| Crystal | Space group | Case | Theory | Remark | Result |
|---|---|---|---|---|---|
| O vacancy with 2 added H atoms near the monoclinic HfO$_{2}$(001)/amorphous SiO$_{2}$ interface | - | d = 0.2 Å from interface 1 into m-HfO$_{2}$ | r2SCAN meta-GGA | one site in one model; includes a wider rearrangement of the stack; not checked against measurements | binding energy of 2 H relative to free atoms (positive = bound), in charge state +1 before and after 5.32 eV |
| cubic Ni | Fm$\bar{3}$m, cubic | freestanding 0.69-nm-thick (100)-oriented thin film, 4-atomic-layer-thick film | DFT (PBEsol) | - | relaxed interlayer distance between layers 1 and 2 from the top 1.673 Å; relaxed interlayer distance between layers 2 and 3 from the top 1.759 Å; relaxed interlayer distance between layers 3 and 4 from the top 1.673 Å |
| solid Tl(C12H28NP2S2) (C12H28NP2S2 has SMILES CC(C)P(=S)(N=P([S-])(C(C)C)C(C)C)C(C)C) | - | molecular solid crystallizing in P$\bar{1}$, primitive cell containing 2 formula units | r2SCAN-D4//rev-vdW-DF2 | the same calculation in rev-vdW-DF2 missed its lab check on differences between like compounds | static energy of sublimation ΔE$_{sub}$, phonons and molecular vibrations excluded 139.3 kJ/mol; ΔH$_{sub}$(298 K) 135.9 kJ/mol; D4 dispersion correction to the static sublimation energy 83.2 kJ/mol |
| gaseous HgI2 in the saturated vapor over solid HgI2 | - | layered structure, space group P42/nmc, 8 formula units per primitive cell | PBE0-D4//rev-vdW-DF2 | the same calculation in rev-vdW-DF2 missed its lab check on differences between like compounds; melting and decomposition are ignored | equilibrium mole fraction at the temperature corresponding to a vapor pressure of 1 mmHg 1 |
| reaction Mo(N(CH3)2)2* → Mo(CH3NCH2)(N(CH3)2)* + H* on Si-terminated Mo5Si3(110) | - | - | r2SCAN+rVV10//rev-vdW-DF2 | the same calculation in rev-vdW-DF2 missed its lab check | energy barrier for the surface reaction from the adsorbed initial state 0.65 eV |
| dissociation of adsorbed Ir(cyclo[CCHCHCHCH])(C$_{2}$H$_{4}$)$_{2}$ into Ir(C$_{2}$H$_{4}$)$_{2}$* and cyclo[CCHCHCHCH]* on Ir(211) | - | - | harmonic transition-state theory on rev-vdW-DF2 | this method missed its lab check on barriers; an adsorbate's ring lies on the surface, and has nearly left its metal; the barrier may be too low, as DFT didn't follow the whole path | log10 of the forward rate coefficient in s⁻¹ at 200 °C 5.7; log10 of the forward rate coefficient in s⁻¹ at 300 °C 6.9; log10 of the forward rate coefficient in s⁻¹ at 400 °C 7.7 |
| cubic HfN | Fm$\bar{3}$m, cubic | freestanding 2.99-nm-thick (111)-oriented thin film, conduction along [10$\bar{1}$] at 300 K, decomposed by atomic-sphere projection, 23 layers of atoms, each face ending in hafnium | r2SCAN meta-GGA | a slightly lower magnetic state may exist | relative contribution of atomic layer 7 from the top (hafnium) to the ballistic conductance 5.9 %; relative contribution of atomic layer 8 from the top (nitrogen) to the ballistic conductance 1.5 %; relative contribution of atomic layer 9 from the top (hafnium) to the ballistic conductance 6.7 %; relative contribution of atomic layer 10 from the top (nitrogen) to the ballistic conductance 1.5 %; relative contribution of atomic layer 11 from the top (hafnium) to the ballistic conductance 6.5 %; relative contribution of atomic layer 12 from the top (nitrogen) to the ballistic conductance 1.5 % |
| one added water molecule, intact or split into two hydroxyls, in amorphous In-Ga oxide (In:Ga = 2:1) | - | at a site beside a void where it rests at charge 0 as two hydroxyls, with O bonded to Ga at 2.05 Å, In at 2.15 Å, In at 2.35 Å, and O bonded to Ga at 2.10 Å, In at 2.13 Å, In at 2.23 Å, Fermi level at the conduction band minimum, against water vapour | HSE06 (relaxed in HSE06) | a learned potential made the glass; not checked against measurements, and a related check on crystals missed; without dispersion; one site in one model | formation energy of the defect in the 0 charge state -0.36 eV |
| cubic Pt | Fm$\bar{3}$m, cubic | substitutional V on the Pt site at the maximum of the generalized stacking fault energy (GSFE) curve for 1/6[11$\bar{2}$] slip on the (111) plane | r2SCAN meta-GGA | - | μ(V) far from the fault 0.83 μB |
| the reaction CH2C* → CH2* + C* on Al-terminated D023-ZrAl3(110) | - | - | optB88-vdW//rev-vdW-DF2 | not checked against measurements | reaction energy with each species adsorbed separately 0.02 eV |
| AlH$_{3}$Cl adsorbed on θ-CuAl$_{2}$(101) (Al/Cu-terminated) | - | - | rev-vdW-DF2 | some starts fell apart, so it may be short-lived | net charge of the adsorbed species by Bader analysis -0.77 e; ΔΦ (after minus before adsorption) at one adsorbate per 1.41 nm² 0.06 eV; highest harmonic vibrational frequency of the adsorbate 1913 cm⁻¹ |
| amorphous Ga-Zn oxide (Ga:Zn = 1:1) | - | O atom (bonded to 1 Ga and 3 Zn at 1.84 to 2.10 Å), defect-free, quenched sample 8 | r2SCAN meta-GGA | such values missed their lab check; a learned potential made the glass | nuclear quadrupole coupling constant C_Q of ¹⁷O -3.14 MHz; η (EFG) 0.34 |
| SiH$_{3}$Cl* → SiH$_{2}$Cl* + H* on F-precovered, Si-terminated tetragonal MoSi$_{2}$(112) (16.9 F/nm²) | - | surface cell area 1.24 nm² | harmonic transition-state theory on optB88-vdW//rev-vdW-DF2 | the same calculation in rev-vdW-DF2 missed its lab check on clean surfaces' barriers; the surface itself rearranges; the layer rearranges into a higher form than its reference, and a lower one may exist; the layer has a lower arrangement that the search missed; may include a further rebuilding of the surface | log10 of the reverse reaction rate per site in s⁻¹ at unit coverages and 300 °C 5.4 |
| a-In–Ga–Zn–O with cation ratio In:Ga:Zn = 2:1:1 | - | Ga atom (bonded to 4 O; 3.54 Å from the defect) at an O vacancy with one H 3.4 Å away (charge -1; as H on metal; the missing O was bonded to 3 In and 1 Zn; the metals nearest to the vacant site are Ga at 1.6 Å, In at 1.7 Å, In at 2.4 Å, Zn at 3.0 Å and In at 3.6 Å) | HSE06 on r2SCAN geometries | such values missed their lab check; a learned potential made the glass; metals trap two of the electrons, and in HSE06 such forms are almost never as stable as charge +1 | ⁷¹Ga C_Q -11.8 MHz |
| cubic BAs | F$\bar{4}$3m, cubic | As-site N in the core of the 30° As-core Shockley partial, Burgers vector 1/6⟨112⟩, line along ⟨110⟩, glide plane (111), core structure: glide set, with its core atoms paired along the line, one defect per 13.5 Å of line | r2SCAN meta-GGA | - | distance between N and its closest neighboring atom at the core, charge -2 1.53 Å; Löwdin charge on N at the dislocation core in charge state -2 -0.41 e; core-centre distance of the minimum-energy site, charge -2 0.9 Å; excess Voronoi cell volume in the defect-free core at its preferred segregation site (charge state -2) 12.8 % |
| a-In–Ga–Zn–O with cation ratio In:Ga:Zn = 2:1:2 | - | In atom (bonded to 6 O; 3.03 Å from the defect) at interstitial H (charge -1; as a hydroxyl; nearest metals Zn at 2.6 Å, In at 2.6 Å, In at 2.9 Å, In at 2.9 Å and In at 3.0 Å) | r2SCAN meta-GGA | not checked against measurements; a learned potential made the glass; it may ionize in a larger cell; metals trap two of the electrons, and in HSE06 such forms are almost never as stable as charge +1; without the cell's charged background, about 0.2 eV higher per unit of positive charge; with the core hole its sign may differ | initial-state chemical shift of the In 1s binding energy from its mean in the defect-free film -0.53 eV; In 1s BE shift (initial state only, same atom, defective minus pristine) -0.14 eV |
| Zn-doped Si (Fd-3m, 3.12 at.% substitutional Zn, 1.5×10²¹ cm⁻³) | - | periodically doped with neutral impurities, r2SCAN cell parameters from before doping | r2SCAN meta-GGA | not checked against measurements | calculated bandgap variation arising from impurity-induced lattice strain alone 0.004 eV |
| amorphous In-Ga mixed oxide with a molar In-to-Ga ratio of 1:1 | - | O atom (bonded to 1 In and 2 Ga; 3.78 Å from the defect) at interstitial H (charge +1; as a hydroxyl; nearest metals In at 2.5 Å, Ga at 2.5 Å, Ga at 2.7 Å, Ga at 3.1 Å and Ga at 3.1 Å) | r2SCAN meta-GGA | such values missed their lab check; a learned potential made the glass; includes a lasting rearrangement of the glass | nuclear quadrupole coupling constant C_Q of ¹⁷O 5.13 MHz; η (EFG) 0.24 |
| gas-phase reaction Ti(OMe)3(OtBu) → Ti(OMe)3 + OtBu | - | - | a collision-limit estimate on PBE0-D3(BJ) | not checked against measurements | log10 of an upper bound on the high-pressure rate constant in s⁻¹ at 200 °C -22.4; log10 of an upper bound on the high-pressure rate constant in s⁻¹ at 300 °C -14.9; log10 of an upper bound on the high-pressure rate constant in s⁻¹ at 400 °C -9.7 |
| a-In–Ga–Zn–O with cation ratio In:Ga:Zn = 1:1:2 | - | Zn atom (bonded to 4 O; 3.97 Å from the defect) at interstitial H (charge +1; as a hydroxyl; nearest metals Ga at 2.5 Å, Zn at 2.6 Å, Ga at 2.7 Å, In at 2.7 Å and In at 2.8 Å) | r2SCAN meta-GGA | not checked against measurements; a learned potential made the glass; includes a lasting rearrangement of the glass; without the cell's charged background, about 0.2 eV higher per unit of positive charge; with the core hole its sign may differ | initial-state chemical shift of the Zn 1s binding energy from its mean in the defect-free film -0.16 eV; Zn 1s BE shift (initial state only, same atom, defective minus pristine) 0.11 eV |
| low-density amorphous form of SiO$_{2}$ | - | reaction Si-O + H2 → Si-H + H-O of one molecule with one Si-O bond, a single 1.64 Å bond, picked for its low product energy, between the attacked Si (bound to 4 O) and the leaving O (bound to 2 Si, bond angle 134°) | r2SCAN on r2SCAN+rVV10 geometries | barely checked against measurements; the glass is a bond-switching model; probably about 0.2 eV too low, to judge by coupled cluster on molecules | energy of the transition state with respect to the separated reactants (free molecule and glass) 2.38 eV; activation energy relative to the molecule's lowest-energy state next to the bond 2.42 eV |
| MoO$_{2}$I$_{2}$(ads) → MoO$_{2}$I(ads) + I(ads) on Mo(321) at an Al precoverage of 5.4 nm⁻² | - | surface cell area 1.11 nm² | harmonic transition-state theory on r2SCAN+rVV10//rev-vdW-DF2 | the same calculation in rev-vdW-DF2 missed its lab check on clean surfaces' barriers; may be too fast, as any rise to the separated fragments isn't counted | reactive sticking coefficient at 300 °C (log10) 0.0 |
| zircon-type ZrSiO$_{4}$ | - | H interstitial defect neighboring La replacing Zr, charge -1, spin 1/2, about C1 symmetry, nucleus: O with 1 H at 0.99 Å, 1 Si at 1.68 Å, 1 Zr at 2.36 Å and 1 La at 2.57 Å, 2.36 Å from the atom with the most spin | PBEsol on HSE06 geometries | this charge is never the stable one; the sign means little, as η is near 1 | ¹⁷O C$_{Q}$ -5.74 MHz |
| the reaction Al(CH3)3* → Al(CH3)2* + CH3* on Rh(111) precovered with 1.9 acac per nm² | - | 1.57 nm² cell, acac: acetylacetonate | harmonic transition-state theory on optB88-vdW//rev-vdW-DF2 | the same calculation in rev-vdW-DF2 missed its lab check on clean surfaces' barriers; an adsorbed state may be short-lived; may be too fast, as any rise to the separated fragments isn't counted | log10 of the forward rate coefficient in s⁻¹ at 200 °C 12.2; log10 of the forward rate coefficient in s⁻¹ at 300 °C 12.3; log10 of the forward rate coefficient in s⁻¹ at 400 °C 12.3 |
| charge-compensated La-doped tetragonal Hf$_{0.25}$Zr$_{0.75}$O$_{2}$ (P42/nmc) with La on 12.5% of cation sites and vacancies on 3.12% of O sites | - | zero external stress, random alloy modelled by one Zr$_{21}$Hf$_{7}$La$_{4}$O$_{62}$ SQS | DFT-LDA | not checked against measurements; the tetragonal cell is distorted, and is tetragonal only on average | calculated band gap (counting any defect levels) 3.82 eV |
| heavily Ge-doped In$_{2}$O$_{3}$ (Ia-3) with 1.56% substitution on the In sublattice (4.8×10²⁰ cm⁻³) | - | neutral impurity under periodic boundary conditions, site surrounded by 6 O, site-symmetry group -3, cell held at the undoped r2SCAN lattice, without spin-orbit coupling | TASK on r2SCAN geometries | the same calculation in HSE06 missed its lab check; another form is close in energy, and other methods may prefer it | calculated bandgap shift of the undoped host with the same number of added electrons and a uniform compensating background -0.025 eV; absorption-edge blueshift for the pristine host with as many added electrons and a uniform compensating background 0.746 eV; conductivity effective mass of the undoped host with an equal electron concentration in jellium 0.344 mₑ; unscreened plasma frequency of the undoped host with the same number of electrons in a jellium background 1.38 eV |
| pristine (10$\bar{1}$0) face of AlN | - | ordered monolayer of the thiol C11H25NS (R-SH → RS* + H*, R = 11-aminoundecyl, H* on a surface anion) | optB88-vdW on rev-vdW-DF2 geometries | not checked against measurements; a small difference, which magnifies errors | differential reaction energy per molecule from 2.59 to 3.24 molecules/nm² (negative = favorable) -4.4 eV; differential reaction energy per molecule from 3.24 to 4.32 molecules/nm² (negative = favorable) -4.5 eV |
| surface step Al(C$_{2}$H$_{5}$)$_{3}$(ads) → Al(C$_{2}$H$_{5}$)$_{2}$(ads) + C$_{2}$H$_{5}$(ads) on Al/Rh-terminated RhAl(110) with a preadsorbed PF$_{3}$ coverage of 3.0 nm⁻² | - | surface cell area 1.01 nm² | harmonic transition-state theory on RPBE//rev-vdW-DF2 | the layer rearranges into a higher form than its reference, and a lower one may exist; may be too fast, as any rise to the separated fragments isn't counted | log10 γ (reaction probability per gas-phase collision with the surface, no blocking by the layer, 300 °C) -22.1 |
| HF$_{2}$⁻-mediated aqueous cleavage, with NH$_{4}$⁺, of the Si-Si bond of SiF$_{2}$-Si on a cage edge, in a ten-atom silicon cluster model capped with H mimicking a (100) face | - | associative mechanism, 3 additional explicit waters, preformed etchant complex at 1 mol/L | PBE0-D3(BJ)/SMD//B3LYP-D4 | this method missed its lab check; no saddle was found, so a constrained structure stands in for it | G$_{rel}$ of the second TS (Si–Si bond rupture, 25 °C, zero at the isolated reactants) 59.3 kJ/mol |
| MgO | - | F replacing O neighboring B replacing Mg, charge +1, spin 1/2, about Cs symmetry, nucleus: O with 1 B at 1.53 Å and 5 Mg at 2.09 to 2.40 Å, 1.53 Å from the atom with the most spin, mean of 2 alike | HSE06 hybrid DFT | - | l = 1 component of the spin population in the atom's PAW sphere 0.026 electrons |
| GaN | - | Mo interstitial defect, charge +3, spin 3/2, about Cs symmetry, nucleus: Ga with 4 N at 1.94 to 1.96 Å, 3.89 Å from the atom with the most spin | HSE06 hybrid DFT | the isotropic part lacks core polarization | ⁶⁹Ga A-tensor eigenvalue of least magnitude 10.8 MHz; ⁶⁹Ga principal hyperfine coupling constant (second largest in magnitude) 11.6 MHz; gallium-69 hyperfine parameter along the principal axis of strongest coupling 15.7 MHz |
| free-standing 1T-SnS$_{2}$ monolayer with Zn replacing Sn beside a V_S | - | - | dielectric-dependent range-separated hybrid r2SCAN | a charge is only barely stable | ground-state charge for electron chemical potential at midgap 0.00 e; upper end of the range of stable charges 2 e; minimum stable charge state -2 e |